Calculated properties

compound  system  functional  remark  result
amorphous In-Ga-Zn-O (In:Ga:Zn = 1:4:1)  O atom (neighbours Ga at 1.81 Å (which has 4 O), Zn at 1.92 Å (4 O), Ga at 1.97 Å (3 O); 3.49 Å from the defect) at an O vacancy with one H 3.1 Å away (charge -1; as H on metal; the missing O was bonded to 3 Ga; the metals nearest to the vacant site are Ga at 1.6 Å, Ga at 2.3 Å, Ga at 2.6 Å, Ga at 3.0 Å and Zn at 3.2 Å)  r2SCAN  not checked against measurements; a learned potential made the glass; it may ionize in a larger cell; metals trap two of the electrons, and in HSE06 such forms are almost never as stable as charge +1; includes a lasting rearrangement of the glass; without the cell's charged background, about 0.2 eV higher per unit of positive charge; with the core hole its sign may differ  O 1s BE shift (initial state only) vs. mean O BE of the defect-free film -0.08 eV; initial-state ΔBE(O 1s) vs. the same atom without the defect -0.51 eV
a-In-Ga-O (cation ratio In:Ga = 1:2)  O atom (bonded to 2 In and 1 Ga; 3.49 Å from the defect) at interstitial H (charge +1; as a hydroxyl; nearest metals Ga at 2.5 Å, Ga at 2.6 Å, Ga at 2.8 Å, Ga at 2.9 Å and In at 3.1 Å)  r2SCAN  not checked against measurements; a learned potential made the glass; includes a lasting rearrangement of the glass; without the cell's charged background, about 0.2 eV higher per unit of positive charge; with the core hole its sign may differ  O 1s BE shift (initial state only) vs. mean O BE of the defect-free film 0.01 eV; initial-state ΔBE(O 1s) vs. the same atom without the defect -0.24 eV
a-In-Ga-O (cation ratio In:Ga = 1:5)  O atom (bonded to 1 In and 3 Ga; 2.70 Å from the defect) at interstitial H (charge +1; as a hydroxyl; nearest metals Ga at 2.5 Å, In at 2.6 Å, Ga at 2.6 Å, In at 2.6 Å and Ga at 2.7 Å)  r2SCAN  not checked against measurements; a learned potential made the glass; without the cell's charged background, about 0.2 eV higher per unit of positive charge; with the core hole its sign may differ  O 1s BE shift (initial state only) vs. mean O BE of the defect-free film 0.88 eV; initial-state ΔBE(O 1s) vs. the same atom without the defect 0.07 eV
a-In-Zn-O (cation ratio In:Zn = 1:1)  O atom (bonded to 2 In and 2 Zn; 2.83 Å from the defect) at an O vacancy holding one H (charge +1; as H on metal; the missing O was bonded to 1 In and 2 Zn; nearest metals Zn at 1.8 Å, Zn at 1.9 Å, In at 2.4 Å, In at 3.4 Å and Zn at 3.5 Å)  r2SCAN  not checked against measurements; a learned potential made the glass; without the cell's charged background, about 0.2 eV higher per unit of positive charge; with the core hole its sign may differ  O 1s BE shift (initial state only) vs. mean O BE of the defect-free film 0.16 eV; initial-state ΔBE(O 1s) vs. the same atom without the defect 0.08 eV
amorphous In-Ga-Zn oxide (In:Ga:Zn = 3:2:1)  O atom (neighbours Ga at 1.91 Å (which has 5 O), In at 2.12 Å (6 O), In at 2.22 Å (6 O), In at 2.45 Å (6 O)), defect-free, quenched sample 7  r2SCAN  not checked against measurements; a learned potential made the glass  O 1s BE shift (initial state only) vs. mean O BE of the defect-free film -0.12 eV
a-Ga-Zn-O (cation ratio Ga:Zn = 1:2)  O atom (bonded to 3 Ga; 2.83 Å from the defect) at interstitial H (charge -1; as H on metal; nearest metals Zn at 1.7 Å, Ga at 1.7 Å, Zn at 2.7 Å, Zn at 3.0 Å and Zn at 3.1 Å)  r2SCAN  not checked against measurements; a learned potential made the glass; usually not the lowest form at this charge; without the cell's charged background, about 0.2 eV higher per unit of positive charge; with the core hole its sign may differ  O 1s BE shift (initial state only) vs. mean O BE of the defect-free film 0.26 eV; initial-state ΔBE(O 1s) vs. the same atom without the defect -0.09 eV
InGaZnO4 quenched into the amorphous state at 3 K ps⁻¹  O atom (bonded to 1 Ga and 2 Zn; to 2 Ga and 2 Zn without the defect; 3.71 Å from the defect) at an O vacancy holding two H (charge +2; as one H on metal and a hydroxyl; the missing O was bonded to 2 In and 2 Zn; nearest metals In at 2.1 Å, In at 2.1 Å, Zn at 2.2 Å, Zn at 2.5 Å and Ga at 3.4 Å)  r2SCAN  not checked against measurements; a learned potential made the glass; without the cell's charged background, about 0.2 eV higher per unit of positive charge; with the core hole its sign may differ  O 1s BE shift (initial state only) vs. mean O BE of the defect-free film 0.31 eV; initial-state ΔBE(O 1s) vs. the same atom without the defect 0.28 eV
amorphous In-Ga-Zn-O (In:Ga:Zn = 1:3:2)  O atom (bonded to 2 In, 1 Ga and 1 Zn; to 2 In and 1 Ga without the defect; 3.21 Å from the defect) at interstitial H (charge +1; as a hydroxyl; nearest metals Ga at 2.4 Å, Ga at 2.5 Å, Ga at 2.5 Å, Zn at 2.6 Å and In at 3.1 Å)  r2SCAN  not checked against measurements; a learned potential made the glass; without the cell's charged background, about 0.2 eV higher per unit of positive charge; with the core hole its sign may differ  O 1s BE shift (initial state only) vs. mean O BE of the defect-free film 0.29 eV; initial-state ΔBE(O 1s) vs. the same atom without the defect 0.49 eV
amorphous In-Ga-Zn-O (In:Ga:Zn = 2:1:3)  interstitial H (charge +1)  r2SCAN  not checked against measurements; a learned potential made the glass; without the cell's charged background, about 0.2 eV higher per unit of positive charge; with the core hole its sign may differ; some sites include a lasting rearrangement of the glass  initial-state O 1s binding energy shift (averaged over non-hydroxyl O within 4 Å of the defect, relative to the same atoms in the defect-free structure, mean of 29 sites) 0.09 eV; initial-state chemical shift of the O 1s binding energy (average for O up to 4 Å from the defect, OH groups excluded, relative to their own defect-free values, lower end of the range over 29 sites) -0.10 eV; ΔBE(O 1s) (initial state, with defect minus without for the same atoms, mean over non-OH O at r ≤ 4 Å from the defect, max over 29 sites) 0.22 eV
a-In-Ga-O (cation ratio In:Ga = 3:1)  O atom (bonded to 3 In and 1 Ga; to 2 In and 1 Ga without the defect; 3.33 Å from the defect) at interstitial H (charge -1; as a hydroxyl; nearest metals In at 2.6 Å, In at 2.6 Å, In at 2.7 Å, In at 2.7 Å and In at 3.1 Å)  r2SCAN  not checked against measurements; a learned potential made the glass; metals trap two of the electrons, and in HSE06 such forms are almost never as stable as charge +1; includes a lasting rearrangement of the glass; without the cell's charged background, about 0.2 eV higher per unit of positive charge; with the core hole its sign may differ  O 1s BE shift (initial state only) vs. mean O BE of the defect-free film 0.30 eV; initial-state ΔBE(O 1s) vs. the same atom without the defect 0.24 eV
amorphous In-Ga-Zn-O (In:Ga:Zn = 1:3:6)  O atom (bonded to 1 Ga and 2 Zn; 3.78 Å from the defect) at interstitial H (charge +1; as a hydroxyl; nearest metals Zn at 2.5 Å, Ga at 2.7 Å, In at 2.8 Å, Zn at 3.0 Å and Zn at 3.1 Å)  r2SCAN  not checked against measurements; a learned potential made the glass; without the cell's charged background, about 0.2 eV higher per unit of positive charge; with the core hole its sign may differ  O 1s BE shift (initial state only) vs. mean O BE of the defect-free film -0.40 eV; initial-state ΔBE(O 1s) vs. the same atom without the defect -0.07 eV
amorphous In-Ga-Zn-O (In:Ga:Zn = 1:1:2)  O atom (neighbours In at 2.04 Å (which has 5 O), In at 2.12 Å (6 O), In at 2.23 Å (6 O), Zn at 2.25 Å (5 O); 3.05 Å from the defect) at an O vacancy (charge +2; the missing O was bonded to 2 In, 1 Ga and 1 Zn; nearest metals In at 2.3 Å, Zn at 2.5 Å, Ga at 2.8 Å, In at 2.8 Å and Ga at 3.0 Å)  r2SCAN  not checked against measurements; a learned potential made the glass; without the cell's charged background, about 0.2 eV higher per unit of positive charge; with the core hole its sign may differ  O 1s BE shift (initial state only) vs. mean O BE of the defect-free film 0.03 eV; initial-state ΔBE(O 1s) vs. the same atom without the defect 0.56 eV
amorphous In-Ga-Zn-O (In:Ga:Zn = 2:1:2)  O atom (bonded to 2 Ga and 1 Zn; 3.00 Å from the defect) at an O vacancy (charge +2; the missing O was bonded to 2 In, 1 Ga and 1 Zn; nearest metals Zn at 2.0 Å, Ga at 2.5 Å, In at 2.6 Å, In at 2.7 Å and Ga at 2.8 Å)  r2SCAN  not checked against measurements; a learned potential made the glass; without the cell's charged background, about 0.2 eV higher per unit of positive charge; with the core hole its sign may differ  O 1s BE shift (initial state only) vs. mean O BE of the defect-free film 0.41 eV; initial-state ΔBE(O 1s) vs. the same atom without the defect 0.13 eV
a-In-Ga-O (cation ratio In:Ga = 2:1)  O atom (bonded to 1 In and 2 Ga; 2.78 Å from the defect) at an O vacancy (charge +2; the missing O was bonded to 3 Ga; nearest metals Ga at 2.2 Å, Ga at 2.5 Å, Ga at 2.6 Å, Ga at 2.8 Å and Ga at 3.1 Å)  r2SCAN  not checked against measurements; a learned potential made the glass; the structure isn't a minimum in HSE06; without the cell's charged background, about 0.2 eV higher per unit of positive charge; with the core hole its sign may differ  O 1s BE shift (initial state only) vs. mean O BE of the defect-free film -0.05 eV; initial-state ΔBE(O 1s) vs. the same atom without the defect 0.53 eV
amorphous In-Ga-Zn-O (In:Ga:Zn = 3:1:1)  O atom (bonded to 2 In and 2 Zn; 3.75 Å from the defect) at an O vacancy (charge +2; the missing O was bonded to 2 In, 1 Ga and 1 Zn; nearest metals Zn at 2.3 Å, In at 2.5 Å, In at 2.7 Å, Ga at 2.9 Å and In at 3.1 Å)  r2SCAN  not checked against measurements; a learned potential made the glass; without the cell's charged background, about 0.2 eV higher per unit of positive charge; with the core hole its sign may differ  O 1s BE shift (initial state only) vs. mean O BE of the defect-free film 0.37 eV; initial-state ΔBE(O 1s) vs. the same atom without the defect 0.30 eV
amorphous Ga-Zn oxide (Ga:Zn = 2:1)  O atom (bonded to 1 Ga and 2 Zn; 2.94 Å from the defect) at an O vacancy with one H 2.8 Å away (charge -1; as H on metal; the missing O was bonded to 2 Ga and 1 Zn; the metals nearest to the vacant site are Ga at 1.5 Å, Ga at 1.5 Å, Zn at 2.6 Å, Ga at 3.5 Å and Zn at 3.5 Å)  r2SCAN  not checked against measurements; a learned potential made the glass; metals trap two of the electrons; without the cell's charged background, about 0.2 eV higher per unit of positive charge; with the core hole its sign may differ  O 1s BE shift (initial state only) vs. mean O BE of the defect-free film -0.43 eV; initial-state ΔBE(O 1s) vs. the same atom without the defect 0.32 eV
a-In-Zn-O (cation ratio In:Zn = 2:1)  O atom (bonded to 3 In and 1 Zn; to 2 In and 1 Zn without the defect; 2.82 Å from the defect) at interstitial H (charge +1; as a hydroxyl; nearest metals In at 2.5 Å, In at 2.6 Å, Zn at 2.7 Å, In at 2.8 Å and Zn at 2.9 Å)  r2SCAN  not checked against measurements; a learned potential made the glass; without the cell's charged background, about 0.2 eV higher per unit of positive charge; with the core hole its sign may differ  O 1s BE shift (initial state only) vs. mean O BE of the defect-free film 0.01 eV; initial-state ΔBE(O 1s) vs. the same atom without the defect 0.07 eV
amorphous In-Ga-Zn-O (In:Ga:Zn = 1:2:1)  O atom (bonded to 1 In, 2 Ga and 1 Zn; 2.70 Å from the defect) at an O vacancy (charge 0; the missing O was bonded to 1 In, 1 Ga and 1 Zn; nearest metals Ga at 1.7 Å, Zn at 1.7 Å, In at 2.9 Å, Ga at 3.1 Å and Ga at 3.2 Å)  r2SCAN  not checked against measurements; a learned potential made the glass; includes a lasting rearrangement of the glass; with the core hole its sign may differ  O 1s BE shift (initial state only) vs. mean O BE of the defect-free film 0.51 eV; initial-state ΔBE(O 1s) vs. the same atom without the defect 0.23 eV
amorphous Ga-Zn oxide (Ga:Zn = 5:1)  O atom (bonded to 3 Ga and 1 Zn; 3.28 Å from the defect) at interstitial H (charge -1; as H on metal; nearest metals Ga at 1.6 Å, Zn at 2.0 Å, Ga at 3.1 Å, Zn at 3.1 Å and Zn at 3.2 Å)  r2SCAN  not checked against measurements; a learned potential made the glass; usually not the lowest form at this charge; includes a lasting rearrangement of the glass; without the cell's charged background, about 0.2 eV higher per unit of positive charge; with the core hole its sign may differ  O 1s BE shift (initial state only) vs. mean O BE of the defect-free film 0.54 eV; initial-state ΔBE(O 1s) vs. the same atom without the defect 0.02 eV
amorphous In-Zn oxide (In:Zn = 1:2)  O atom (bonded to 1 In and 3 Zn; 3.18 Å from the defect) at interstitial H (charge +1; as a hydroxyl; nearest metals Zn at 2.3 Å, Zn at 2.5 Å, In at 2.7 Å, In at 2.7 Å and In at 2.7 Å)  r2SCAN  not checked against measurements; a learned potential made the glass; without the cell's charged background, about 0.2 eV higher per unit of positive charge; with the core hole its sign may differ  O 1s BE shift (initial state only) vs. mean O BE of the defect-free film 0.06 eV; initial-state ΔBE(O 1s) vs. the same atom without the defect 0.12 eV
a-Ga-Zn-O (cation ratio Ga:Zn = 1:1)  O atom (bonded to 2 Ga and 1 Zn; 3.81 Å from the defect) at interstitial H (charge -1; as a hydroxyl; nearest metals Zn at 2.4 Å, Zn at 2.5 Å, Ga at 2.6 Å, Ga at 2.7 Å and Zn at 2.7 Å)  r2SCAN  not checked against measurements; a learned potential made the glass; metals trap two of the electrons; includes a lasting rearrangement of the glass; without the cell's charged background, about 0.2 eV higher per unit of positive charge; with the core hole its sign may differ  O 1s BE shift (initial state only) vs. mean O BE of the defect-free film 0.04 eV; initial-state ΔBE(O 1s) vs. the same atom without the defect 0.01 eV
amorphous In-Ga-Zn-O (In:Ga:Zn = 1:1:4)  O atom (bonded to 4 Zn; 3.11 Å from the defect) at interstitial H (charge -1; as a hydroxyl; nearest metals Zn at 2.3 Å, Zn at 2.5 Å, Zn at 2.5 Å, Zn at 2.6 Å and Zn at 2.9 Å)  r2SCAN  not checked against measurements; a learned potential made the glass; metals trap two of the electrons, and in HSE06 such forms are almost never as stable as charge +1; includes a lasting rearrangement of the glass; without the cell's charged background, about 0.2 eV higher per unit of positive charge; with the core hole its sign may differ  O 1s BE shift (initial state only) vs. mean O BE of the defect-free film 0.47 eV; initial-state ΔBE(O 1s) vs. the same atom without the defect -0.17 eV
amorphous In-Ga-Zn-O (In:Ga:Zn = 2:1:1)  O atom (bonded to 2 In and 1 Ga; 3.64 Å from the defect) at an O vacancy (charge +2; the missing O was bonded to 3 In and 1 Zn; nearest metals In at 2.2 Å, In at 2.4 Å, In at 2.4 Å, Zn at 2.9 Å and Ga at 3.5 Å)  r2SCAN  not checked against measurements; a learned potential made the glass; includes a lasting rearrangement of the glass; without the cell's charged background, about 0.2 eV higher per unit of positive charge; with the core hole its sign may differ  O 1s BE shift (initial state only) vs. mean O BE of the defect-free film 0.13 eV; initial-state ΔBE(O 1s) vs. the same atom without the defect 0.05 eV
amorphous Ga-Zn oxide (Ga:Zn = 1:5)  O atom (bonded to 4 Zn; 2.82 Å from the defect) at an O vacancy holding one H (charge -1; as H on metal; the missing O was bonded to 4 Zn; nearest metals Zn at 1.6 Å, Zn at 1.8 Å, Zn at 1.8 Å, Zn at 2.5 Å and Zn at 3.4 Å)  r2SCAN  not checked against measurements; a learned potential made the glass; metals trap two of the electrons, and in HSE06 such forms are almost never as stable as charge +1; without the cell's charged background, about 0.2 eV higher per unit of positive charge; with the core hole its sign may differ  O 1s BE shift (initial state only) vs. mean O BE of the defect-free film -0.19 eV; initial-state ΔBE(O 1s) vs. the same atom without the defect -0.20 eV